DFT results

Crystal & System & Method & Remark & Result \\
\hline
perovskite BaZrO3 with 1 Mg for Zr and 1 O vacancy in 8 formula units & lowest arrangement found, stress-free, space group Cm, pseudocubic axes a ≤ b ≤ c, single domain at 0 K and fixed strain & DFT-PBEsol & the same calculation in r2SCAN+rVV10 missed its lab check; functionals disagree on whether it's polar; the cell is polar, so this may be a frozen ferroelectric's response & orientationally averaged static dielectric constant 45.0; a-axis static dielectric constant 41.7; total (electronic + ionic) dielectric constant along b 41.7; static dielectric constant along c 51.7 \\
Mg- and Mo-codoped o-HfO2 (Pca2₁), Mg at 6.25% and Mo at 6.25% of the cation sublattice & 0 GPa, Hf28Mg2Mo2O64 quasirandom supercell, single configuration & DFT (LDA) & - & average clamped static dielectric constant 22.7; long-axis (a) static dielectric constant, strain-clamped 20.3; constant-strain static dielectric constant, b-axis component 24.8; static dielectric tensor component ε33 at fixed strain, with 3 along the polar axis c 23.0 \\
tetragonal P42/nmc Hf0.5Zr0.5O2 co-doped with Y on 3.12% of cation sites and F on 1.56% of anion sites & 0 GPa, Zr16Hf15YO63F quasirandom supercell, single configuration & DFT-PBEsol & the same calculation in r2SCAN+rVV10 missed its lab check; functionals disagree widely & average clamped static dielectric constant 66.4; lowest principal static dielectric constant at constant strain 19.3; middle eigenvalue of the static dielectric tensor at fixed strain 87.0; largest principal static relative permittivity ε^S 93.1 \\
KTaO3 crystallized in a perovskite lattice & (110) film at 0% biaxial strain, space group Pm-3m, pseudocubic axes a ≤ b, single domain at 0 K and fixed strain & DFT (LDA) & the same calculation in r2SCAN+rVV10 missed its lab check; the soft mode is very sensitive to the pseudopotentials & orientationally averaged static dielectric constant 158; out-of-plane ε(0) 161; a-axis static dielectric constant 159; total (electronic + ionic) dielectric constant along b 159; static dielectric constant along c 158 \\
Sc- and Mo-codoped o-HfO2 (Pca2₁), Sc at 6.25% and Mo at 3.12% of the cation sublattice & 0 GPa, Hf29Sc2MoO64 quasirandom supercell, single configuration & DFT-PBEsol & - & average clamped static dielectric constant 23.6; long-axis (a) static dielectric constant, strain-clamped 20.7; constant-strain static dielectric constant, b-axis component 26.0; static dielectric tensor component ε33 at fixed strain, with 3 along the polar axis c 24.2 \\
ZrO2 (polar orthorhombic Pca2₁) doped with Na on 6.25% of the cation sublattice and charge-balanced by vacancies on 4.69% of O sites & 0 GPa, Zr30Na2O61 quasirandom supercell, single configuration & DFT-HSE06 & - & average clamped static dielectric constant 24.9; long-axis (a) static dielectric constant, strain-clamped 21.7; constant-strain static dielectric constant, b-axis component 24.9; static dielectric tensor component ε33 at fixed strain, with 3 along the polar axis c 27.9 \\
Sc/P co-substituted HfO2 (monoclinic, P21/c) with cation fractions of 3.12% and 3.12%, respectively & 0 GPa, Hf30ScPO64 quasirandom supercell, single configuration & DFT (LDA) & - & average clamped static dielectric constant 17.0; lowest principal static dielectric constant at constant strain 14.5; middle eigenvalue of the static dielectric tensor at fixed strain 17.4; largest principal static relative permittivity ε^S 19.1 \\
Na-substituted SrZrO3 perovskite (2 Na replacing Sr, 1 O vacancy, 8-f.u. cell) & most favorable arrangement found, cell and ions relaxed, space group Pm, pseudo-cubic axes with a ≤ b ≤ c, monodomain fixed-strain response at 0 K & r2SCAN+rVV10 with PBEsol's Born charges and ε∞ & this method missed its lab check; the cell is polar, so this may be a frozen ferroelectric's response; its force constants are noisier than usual & orientationally averaged static dielectric constant 30.4; a-axis static dielectric constant 31.0; total (electronic + ionic) dielectric constant along b 28.0; static dielectric constant along c 32.4 \\
tetragonal P42/nmc HfO2 co-doped with La on 3.12% of cation sites and H on 1.56% of anion sites & 0 GPa, Hf31LaO63H quasirandom supercell, single configuration & r2SCAN+rVV10 & this method missed its lab check; the tetragonal cell is distorted, and is tetragonal only on average; the cell is held, and may deform if free; linear only in small fields; functionals disagree widely & average clamped static dielectric constant 76.1; lowest principal static dielectric constant at constant strain 18.5; middle eigenvalue of the static dielectric tensor at fixed strain 84.4; largest principal static relative permittivity ε^S 125.5 \\
Hf0.75Zr0.25O2 (polar orthorhombic Pca2₁) doped with Gd on 6.25% of the cation sublattice and charge-balanced by vacancies on 1.56% of O sites & 0 GPa, Hf23Zr7Gd2O63 quasirandom supercell, single configuration & DFT (LDA) & - & average clamped static dielectric constant 22.1; long-axis (a) static dielectric constant, strain-clamped 19.5; constant-strain static dielectric constant, b-axis component 23.8; static dielectric tensor component ε33 at fixed strain, with 3 along the polar axis c 23.1 \\
tetragonal (P42/nmc) ZrO2 with Ho on 12.5% of the cation sites and compensating vacancies on 3.12% of the O sites & stress-free, one quasi-random Zr28Ho4O62 cell & r2SCAN+rVV10 & this method missed its lab check & average clamped static dielectric constant 35.0; lowest principal static dielectric constant at constant strain 27.3; middle eigenvalue of the static dielectric tensor at fixed strain 36.1; largest principal static relative permittivity ε^S 41.5 \\
perovskite SrTiO3 with 2 Sr replaced by Pb in a supercell of 8 formula units & single SQS cell, no applied stress, space group Pm, pseudocubic a ≤ b ≤ c, one domain, 0 K, clamped lattice & r2SCAN+rVV10 with PBEsol's Born charges and ε∞ & this method missed its lab check; a very soft mode makes the permittivity uncertain along one axis; the cell is polar, so this may be a frozen ferroelectric's response; omits the quantum motion that keeps real SrTiO3 non-polar & orientationally averaged static dielectric constant 570; a-axis static dielectric constant 1340; total (electronic + ionic) dielectric constant along b 251; static dielectric constant along c 117 \\